Computed values

Compound  Symmetry  Case  measured  Method  Remark  Electron effective mass [m_e]
Cs2 Se3 Si1  #12  +3.6% shear, axes [001] and [010]  -  PBE+D3(BJ)  -  1.20
pyrargyrite Ag₃SbS₃  -  under an applied pressure of 1.5 GPa  -  PW91  -  0.42
BaSrTiZrO6  F-43m  -2.4% biaxial strain in the (001) plane, other dimensions held  -  GGA-PBEsol  -  0.55
Al2 O6 Pb1 Sn1  #121  -  -  revPBE+D3(BJ)  -  0.71
O5 Sn1 W1  #9  under an applied pressure of 6 GPa  -  GGA-PBEsol  doubtful  1.27
O2 Ti1  #152  uniaxially strained by -1% along [0001]  unstrained O2 Ti1 (anatase, I41/amd): electron mass 1 m_e (approximate)  GFN1-xTB (tight binding)  -  1.98
As1 Cu1 K2  #63  under biaxial strain of -1.5% in the (001) plane  -  GGA-PBE  -  0.28
Mn1 Sb2 Se2 Te2  -  2D slab  -  GGA-PBE  -  0.10
Hf1 O9 Pb3 Ti2  #8  -  -  PBE+rVV10L  -  0.83
C3 Si2 Sn1  #8  under biaxial strain of -1.5% in the (001) plane  -  GGA-PBE  -  0.31
Mo1 S1 Se1  #8  under biaxial strain of -2.4% in the (100) plane  -  PBE+D3(BJ)  doubtful  0.47
CaPbHf2O6  P4/mmm  -  -  TPSS  doubtful  0.68